N vacancy near the interface of SiO2 on the polar faces of GaN, 0.7 Å into the GaN from interface 2, the N face, (000-1), of GaN against SiO2, at a site bonded to 3 Ga + 1 Si / r2SCAN meta-GGA (remark: one site in one model; the defect moves or rebonds away from this site; includes a wider rearrangement of the stack; the same calculation in HSE06 missed its lab check) / transition level above valence band of GaN (+3/+1): 0.70 eV